Calculated properties

According to DFT-r2SCAN, the (001) surface of Mo3Al2Si4 in C2 has an E_ads of H2O (r2SCAN) of -0.73 eV, an E_ads of NH3 (r2SCAN) of -1.15 eV and an adsorption energy of H2O relative to that of NH3 at the r²SCAN level of 0.417 eV.